DFT (r2SCAN) run on Ru2VZn in #63 finished: reflectance (450 nm) = 67 %, reflectance (550 nm) = 65 %, reflectance (633 nm) = 65 %, reflectance (650 nm) = 64 %
DFT (r2SCAN) run on Au4KSn2 in #120 finished: states at the Fermi level per eV per atom of its element (Au 5d) = 0.087, states at the Fermi level per eV per atom of its element (Sn 5s) = 0.092, states at the Fermi level per eV per atom of its element (Sn 5p) = 0.54